First-principles data

- Bi1 Br1 O4 Sb1 Y1 (I4/mmm): GGA-PBEsol density 7.147 g/cm^3, nearest-neighbor distance averaged over all atoms 2.320 angstrom, a 5.401 angstrom, unit-cell parameter c 17.96 angstrom, average distance between Bi and its 4 nearest neighbours 2.268 angstrom, average distance between Sb and its 4 nearest neighbours 2.122 angstrom
- SnO2 (P6422): r²SCAN density 3.650 g/cm^3, nearest-neighbor distance averaged over all atoms 1.928 angstrom, a 5.999 angstrom, unit-cell parameter c 6.599 angstrom, average distance between Sn and its 4 nearest neighbours 1.928 angstrom [lab value: SnO2 (tetragonal, hexagonal or orthorhombic): density = 6.95 g/cm³]